First-principles data

A surface Hf atom (bonded to 3 O and 4 F, and to F of the adsorbate; 2.1 Å below the adsorbate-free surface's top heavy atom) beside intact adsorbed XeF2 on fluorinated monoclinic HfO2(-111), with 18.3 F per nm² (coverage 0.76 per nm²) was studied in PBEsol ΔSCF on r2SCAN+rVV10 geometries (remark: its lab check passed, but had no case like this; the surface is metastable, as it has a lower form; a bond of the surface opens; less sure for a transition metal in a compound), where its XPS chemical shift of Hf 4f7/2 from the substrate component equals 1.00 eV.